Calculated properties

| Formula | Space group | Case | Method | Remark | Result |
|---|---|---|---|---|---|
| trigonal Re2STe3 | P-3m1, #164 | - | optPBE-vdW | - | formation energy 0.12 eV/atom |
| tetragonal Al4Ge | I4/m, #87 | - | PBEsol | - | formation energy 0.05 eV/atom |
| tetragonal AlInNi2Pt2Ti2 | P-4m2, #115 | +1% [001] uniaxial strain | HSE06 | - | lowest zone-center optical phonon frequency (negative if imaginary) 61.07 cm-1 |
| rhombohedral CdLaPd2 | R-3m, #166 | - | PBEsol | without LO-TO splitting | ω_max(Γ) 181 cm-1 |